First-principles data

RPA, on RPBE's structures predicts that hexagonal ZrTiZnN (0001) [P63mc, hexagonal] (sites: 1) has an adsorption energy of OH in the random phase approximation of -2.55 eV.
RPA, on RPBE's structures gives tetragonal AgSb2As (001) [P4mm, tetragonal] an adsorption energy of OH in the random phase approximation of 0.41 eV.
RPA, on RPBE's structures predicts that the (001) surface of YPd7Au4 [P-1] has an adsorption energy of OH in the random phase approximation of 0.82 eV.
RPA, on RPBE's structures predicts that tetragonal RhCu4 (001) [I4/m, tetragonal] has an adsorption energy of OH in the random phase approximation of -0.23 eV, an adsorption energy ΔE_ads of O at the random-phase approximation (RPA) level of 0.38 eV and a RPA adsorption energy of O relative to that of OH of 0.61 eV.